Simulation summary

NbPd2Te3 in P21/m was studied in r²SCAN+rVV10, where its ρ equals 7.75 g cm⁻³, its energy relative to the most stable decomposition products equals 13 meV/atom, its energy of cohesion equals 4.33 eV per atom and its total density of states (TDOS) at EF equals 0.47 per eV per atom.

Within DFT (r2SCAN), the yttrium nickel telluride Y12Ni6Te in Im-3, #204 is found to have a ρ of 5.50 g cm⁻³, an energy relative to the most stable decomposition products of 13 meV/atom, an energy of cohesion of 4.60 eV per atom and a total density of states (TDOS) at EF of 0.91 per eV per atom.

Within DFT (PBEsol), Zr4PtCu in I422 is found to have a ρ of 9.07 g cm⁻³, an energy relative to the most stable decomposition products of -8 meV/atom and a total density of states (TDOS) at EF of 0.93 per eV per atom.

Within DFT (r2SCAN), Cu2CdSnTe3Se in Cm is found to have a ρ of 5.93 g cm⁻³, an energy relative to the most stable decomposition products of 23 meV/atom and an energy of cohesion of 2.99 eV per atom.

Dy2ThGa4 intermetallic in Immm, #71 was studied in DFT (r2SCAN), where its ρ equals 8.59 g cm⁻³, its energy relative to the most stable decomposition products equals -8 meV/atom and its total density of states (TDOS) at EF equals 0.57 per eV per atom.

Pu3O4Te in P4/mmm, #123 was studied in DFT (r2SCAN), where its ρ equals 10.87 g cm⁻³, its energy relative to the most stable decomposition products equals -18 meV/atom, its energy of cohesion equals 6.10 eV per atom and its total density of states (TDOS) at EF equals 0.77 per eV per atom.

perovskite InCrO3 was studied in DFT (r2SCAN), where its ρ equals 6.81 g cm⁻³, its energy relative to the most stable decomposition products equals 44 meV/atom and its energy of cohesion equals 4.98 eV per atom.

Ir7Pt intermetallic in Fm-3m, #225 was studied in DFT (r2SCAN), where its ρ equals 22.32 g cm⁻³, its energy relative to the most stable decomposition products equals 53 meV/atom, its energy of cohesion equals 6.89 eV per atom and its total density of states (TDOS) at EF equals 1.00 per eV per atom.

Ca3SbBO3 in P63/mmc was studied in DFT (r2SCAN), where its ρ equals 3.43 g cm⁻³, its energy relative to the most stable decomposition products equals -42 meV/atom and its energy of cohesion equals 5.54 eV per atom.

the hafnium zirconium nitride HfZrN in Pmn2_1, #31 was studied in DFT (r2SCAN), where its ρ equals 10.00 g cm⁻³, its energy relative to the most stable decomposition products equals 2 meV/atom, its energy of cohesion equals 7.01 eV per atom and its total density of states (TDOS) at EF equals 0.42 per eV per atom.

ordered Ge0.5Si0.5S2 in I-4, #82 was studied in r²SCAN+rVV10, where its ρ equals 2.81 g cm⁻³, its energy relative to the most stable decomposition products equals -1 meV/atom and its energy of cohesion equals 4.11 eV per atom.

the barium gallium vanadium oxide Ba24GaV7O40 in I-4m2, #119 was studied in r²SCAN+U, where its ρ equals 5.77 g cm⁻³ and its energy relative to the most stable decomposition products equals -3 meV/atom.

the erbium cobalt germanide ErCoGe in Pnma, #62 was studied in DFT (r2SCAN), where its ρ equals 9.62 g cm⁻³, its energy relative to the most stable decomposition products equals -1 meV/atom and its total density of states (TDOS) at EF equals 0.39 per eV per atom.

Within DFT (r2SCAN), Ag2MnGeTe4 in I-42m, #121 is found to have a ρ of 5.65 g cm⁻³, an energy relative to the most stable decomposition products of 15 meV/atom and an energy of cohesion of 2.95 eV per atom.

Within DFT (r2SCAN), Ag5Hg4P8Cl5 in C2/m, #12 is found to have a ρ of 6.00 g cm⁻³, an energy relative to the most stable decomposition products of -20 meV/atom and an energy of cohesion of 2.64 eV per atom.

Within PBE0, the barium strontium calcium oxide Ba8Sr23CaO32 in P4/mmm, #123 is found to have a ρ of 5.25 g cm⁻³ and an energy relative to the most stable decomposition products of 47 meV/atom.

Within r²SCAN+rVV10, the magnesium mercury cadmium sulfide MgHgCd2S4 in Pmn2_1, #31 is found to have a ρ of 4.90 g cm⁻³, an energy relative to the most stable decomposition products of 27 meV/atom and an energy of cohesion of 3.04 eV per atom.

Experiment gives Cs2NaYBr6 (Fm-3m) a density of 3.9 g/cm³ (Ce-doped). Within r²SCAN+rVV10, elpasolite Cs2NaYBr6 is found to have a ρ of 4.04 g cm⁻³, an energy relative to the most stable decomposition products of -11 meV/atom and an energy of cohesion of 3.70 eV per atom.

Within DFT (r2SCAN), L12 YPd3 in Pm-3m, #221 is found to have a ρ of 9.87 g cm⁻³, an energy of cohesion of 4.99 eV per atom and a total density of states (TDOS) at EF of 0.309 per eV per atom.

Within DFT (r2SCAN), ordered Ge0.125Si0.875 in P-43m, #215 is found to have a ρ of 2.74 g cm⁻³, an energy relative to the most stable decomposition products of 5 meV/atom and an energy of cohesion of 4.57 eV per atom.

Sr2Mg12Pt7 in P-6 was studied in DFT (r2SCAN), where its ρ equals 7.24 g cm⁻³, its energy relative to the most stable decomposition products equals -4 meV/atom, its energy of cohesion equals 3.80 eV per atom and its total density of states (TDOS) at EF equals 0.33 per eV per atom.

Within DFT (r2SCAN), the zirconium osmium phosphide ZrOsP in Pnma, #62 is found to have a ρ of 11.25 g cm⁻³, an energy relative to the most stable decomposition products of 11 meV/atom, an energy of cohesion of 6.76 eV per atom and a total density of states (TDOS) at EF of 0.53 per eV per atom.

Within DFT (r2SCAN), the zinc aluminum tin nitride ZnAl2SnN4 in I-42m, #121 is found to have a ρ of 5.16 g cm⁻³, an energy relative to the most stable decomposition products of 33 meV/atom and an energy of cohesion of 4.71 eV per atom.

Within DFT (r2SCAN), the lithium gadolinium zinc germanide LiGdZn2Ge2 in P-3m1, #164 is found to have a ρ of 6.84 g cm⁻³, an energy relative to the most stable decomposition products of -20 meV/atom, an energy of cohesion of 3.26 eV per atom and a total density of states (TDOS) at EF of 0.13 per eV per atom.